Simulation summary

- bromine adatom on amorphous Al₂O₃ with a surface OH density of 7.2 per nm², coverage of 0.90 × 10¹⁴ cm⁻²: r²SCAN+rVV10 (remark: one small patch, and a learned potential made the glass; the surface is metastable, as it has a lower form) shortest bond from adsorbate Br to surface O 2.72 Å, shortest hydrogen bond (O-H···Br, from the surface's H to the acceptor) 2.53 Å